DFT results

rev-vdW-DF2 predicts that an ordered monolayer of the alcohol C12H26O (R-OH → RO* + H*, R = dodecyl, H* on a surface anion) on unmodified HfO2(-111) in the monoclinic phase (grafting density 4.58 molecules/nm², 2 per simulation cell) (remark: this kind of calculation missed its lab check; such tilts were far too large; protons moved, so the layer isn't quite the equation's product) has an average inclination of the tails to the substrate normal of 41 degrees.

rev-vdW-DF2 predicts that an ordered monolayer of the amine C10H6F17N (R-NH2 → RNH2*, R = 1H,1H,2H,2H-perfluorodecyl) on bare Cu2O(111) (2.15 molecules per nm², 2 per cell) (remark: this kind of calculation missed its lab check; such tilts were far too large; a non-stoichiometric surface may be more stable; includes a rearrangement of the surface) has an average inclination of the tails to the substrate normal of 60.5 degrees.

rev-vdW-DF2 predicts that an ordered monolayer of the amine C8H19N (R-NH2 → RNH2*, R = octyl) on bare (100)-oriented copper surface (grafting density 5.26 molecules/nm², 2 per simulation cell) (remark: this kind of calculation missed its lab check; such tilts were far too large) has an average inclination of the tails to the substrate normal of 21 degrees.

rev-vdW-DF2 predicts that an ordered monolayer of the silanetriol C12H12O3Si (O-H* + R-Si(OH)3 → O-Si(OH)2R* + H2O, R = biphenyl-4-yl) on hydroxylated α-Al2O3(0001) (15.3 bridging OH/nm²) (grafting density 3.41 molecules/nm², 2 per simulation cell) (remark: this kind of calculation missed its lab check; such tilts were far too large; the silanes aren't cross-linked) has an average inclination of the tails to the substrate normal of 35.5 degrees.